First-principles data

At the PBEsol+D3 level, KBaHgSb in F$\bar{4}$3m, #216 shows a computed maximum bandgap in the neighbourhood of the Fermi energy of 0.783 eV and a computed electronic gap between occupied and empty levels of 0.783 eV.
At the MACE-MPA-0 (machine-learned potential) level, Ti substituting for Mn in Hf2CrMn3 in R-3m (1 in 12) shows an energy of substitution of 0.8 eV.
At the vdW-DF level, Li2IrCl6 in R-3 shows a density of electronic states g(E) within roughly 0.2 eV on either side of the Fermi level of 0.843 states/eV per atom.
According to PET-OMat-S (machine-learned potential), the (110) face of ordered Zr$_{0.5}$Ti$_{0.5}$Fe in P4/mmm, #123 (10.7 Å thick film) has a γ$_{surf}$ of 2.0 J m-2.
At the MACE-MPA-0 (machine-learned potential) level, HfTaMn$_{2}$ in P4/mmm, #123 (remark: without LO-TO splitting) shows a highest phonon wavenumber at q = 0 (without LO–TO splitting) of 249 cm⁻¹.
At the N12-SX level, a Ca dopant on a Ru site in RuAl$_{2}$ in Fddd, #70 (on 1 of 8 sublattice sites) (remark: doubtful) shows a total magnetic moment per cell of 0.000 μB.
At the BLYP level, a Sb dopant on a Nb site in BaNbO$_{3}$ in P6$_{3}$/mmc, #194 (on 1 of 8 sublattice sites) (remark: doubtful: it includes the strain energy of another functional's geometry) shows an energy of substitution of 4.4 eV.
At the r2SCAN+rVV10 level, the (11-20) surface of Ru4Rh3Ni in P-6m2 (4.0 Å film) shows a work function φ of 4.5 eV.
According to MACE-MPA-0 (machine-learned potential), a neutral Ga vacancy defect (site 2 of 4) in Ga$_{4}$N$_{3}$P in R3m, #160 (32-atom host supercell, chemical potentials taken from the elemental phases) has an E$_{form}$ of 4.0 eV.
According to MS-PBEl, a Bi dopant on a Sb site in Ca$_{5}$Sb$_{3}$ in P6$_{3}$/mcm, #193 (on 1 of 12 sublattice sites) has a density of electronic states g(E) within roughly 0.4 eV on either side of the Fermi level of 0.267 states/eV per atom.
At the MS0 level, BeNaAgSnSe$_{4}$ in I$\bar{4}$, #82 shows a hole eff. mass (directional harmonic avg.) of 1.112 mₑ.
According to r2SCAN, Pb$_{4}$CdS$_{3}$Se$_{2}$ in R3m, #160 has a formation enthalpy of -0.7 eV/atom.